ωB97M-V//ωB97X-D3(BJ) gives the gas-phase dissociation 4-MeOC6H4NH2⁺ → C6H6NO (SMILES Nc1ccc([O])cc1) + CH3⁺ (parent molecule: 4-methoxyaniline) (remark: not checked against measurements) an E_diss at 0 K of 5.20 eV.
ωB97M-V//ωB97X-D3(BJ) gives CH₃CCl₃⁻(g, loosely bound complex) → CH₃CCl₂(g) + Cl⁻(g) (parent molecule: 1,1,1-trichloroethane) (remark: not checked against measurements) an E_diss at 0 K of 0.41 eV.
ωB97M-V//ωB97X-D3(BJ) predicts that the gas-phase dissociation TiCp(OH)3⁻ → Ti(OH)3⁻ + Cp (remark: not checked against measurements) has an E_diss at 0 K of 3.32 eV.
ωB97M-V//ωB97X-D3(BJ) predicts that the gas-phase dissociation ZnMe2(OMe2)⁺ → ZnMe(OMe2) + CH3⁺ (remark: not checked against measurements) has an E_diss at 0 K of 5.02 eV.
ωB97M-V//ωB97X-D3(BJ) predicts that the gas-phase dissociation S(OH)(OEt)⁺ → S(OEt) + OH⁺ (remark: not checked against measurements) has an E_diss at 0 K of 7.86 eV.
ωB97M-V//ωB97X-D3(BJ) predicts that the dissociation of TeO(OH)₂⁻ into Te(OH)₂ and O⁻ in the gas phase (remark: not checked against measurements) has an E_diss at 0 K of 3.73 eV.
ωB97M-V//ωB97X-D3(BJ) gives F⁺ elimination from CF₂ClI⁺ in vacuum to yield CFClI (remark: not checked against measurements) an E_diss at 0 K of 12.26 eV.
ωB97M-V//ωB97X-D3(BJ) gives the gas-phase dissociation ZrEtCl⁺ → ZrCl + C2H5⁺ (remark: not checked against measurements; a ground state's spin is unsure) an E_diss at 0 K of 4.68 eV.
ωB97M-V//ωB97X-D3(BJ) gives the dissociation of PtBr(CO)⁻ into Pt(CO) and Br⁻ in the gas phase (remark: not checked against measurements; includes a large, rough spin-orbit shift; unsure, as CCSD(T) disagrees) an E_diss at 0 K of 2.86 eV.
ωB97M-V//ωB97X-D3(BJ) predicts that the gas-phase dissociation [(AlMe2Cl)2]⁻ (rearranged) → AlMe2Cl⁻ + AlMe2Cl (remark: not checked against measurements) has an E_diss at 0 K of 1.38 eV.
ωB97M-V//ωB97X-D3(BJ) gives the dissociation of rearranged LaI₃⁺ into LaI₂ and I⁺ in the gas phase (remark: not checked against measurements; includes a large, rough spin-orbit shift) an E_diss at 0 K of 5.53 eV.
ωB97M-V//ωB97X-D3(BJ) gives the gas-phase dissociation GeFCl3⁻ → GeCl3 + F⁻ (remark: not checked against measurements) an E_diss at 0 K of 3.64 eV.
ωB97M-V//ωB97X-D3(BJ) predicts that the gas-phase dissociation SbFBr⁻ → SbBr⁻ + F (remark: not checked against measurements; a ground state's spin is unsure) has an E_diss at 0 K of 4.42 eV.
ωB97M-V//ωB97X-D3(BJ) gives ZrO⁻ formation by gas-phase elimination of atomic H from Zr(O)H⁻ (remark: not checked against measurements) an E_diss at 0 K of 2.83 eV.
ωB97M-V//ωB97X-D3(BJ) gives the gas-phase dissociation AlMe2Br⁻ → AlMe2 + Br⁻ (remark: not checked against measurements) an E_diss at 0 K of 1.67 eV.
ωB97M-V//ωB97X-D3(BJ) predicts that Te(OH)₂⁺ → OH⁺ + Te(OH) (gas phase) (remark: not checked against measurements) has an E_diss at 0 K of 7.44 eV.
ωB97M-V//ωB97X-D3(BJ) predicts that the gas-phase dissociation SiHFI2⁺ → SiHI2 + F⁺ (remark: not checked against measurements) has an E_diss at 0 K of 14.24 eV.
ωB97M-V//ωB97X-D3(BJ) predicts that the dissociation of rearranged CHClI₂⁺ into CClI₂ and H⁺ in the gas phase (remark: not checked against measurements) has an E_diss at 0 K of 8.16 eV.
ωB97M-V//ωB97X-D3(BJ) predicts that HfH⁻ formation by gas-phase elimination of atomic Cl from HfHCl⁻ (remark: not checked against measurements) has an E_diss at 0 K of 5.92 eV.
ωB97M-V//ωB97X-D3(BJ) gives formation of the CH₂⁻ fragment ion from gas-phase CH₂CN⁻ by neutral loss of CN (parent molecule: cyanomethyl radical) (remark: not checked against measurements) an E_diss at 0 K of 7.07 eV.
ωB97M-V//ωB97X-D3(BJ) predicts that the gas-phase dissociation Ti(OMe)4⁻ → Ti(OMe)3 + OCH3⁻ (remark: not checked against measurements) has an E_diss at 0 K of 2.85 eV.
ωB97M-V//ωB97X-D3(BJ) predicts that the gas-phase dissociation BMe2(NH3)⁺ → BMe(NH3) + CH3⁺ (remark: not checked against measurements) has an E_diss at 0 K of 8.89 eV.
ωB97M-V//ωB97X-D3(BJ) gives the gas-phase dissociation SrCp⁻ → Sr + Cp⁻ (remark: not checked against measurements) an E_diss at 0 K of 1.89 eV.
ωB97M-V//ωB97X-D3(BJ) predicts that the gas-phase dissociation Si(OH)2(OEt)2⁺ → Si(OH)(OEt)2 + OH⁺ (remark: not checked against measurements) has an E_diss at 0 K of 9.41 eV.